* orthorhombic ZrSi₂O₆ [#21], (001) plane strained biaxially by -2.4%: rigid-ion Morse (force field) volume 17.5 A^3/atom